When the (111) surface of Pd13Zn3 (space group Amm2) is calculated with RPBE, the adsorption energy of C by RPBE is 2.235 eV, the adsorption energy of CH3 by RPBE is 0.92 eV and the adsorption energy of C less that of CH3 by RPBE is 1.31 eV.

We ran DFT (r2SCAN) on Sc$_{3}$Ru$_{2}$Zn (space group #123) and found that its magnetic moment is 0.00 μB per atom.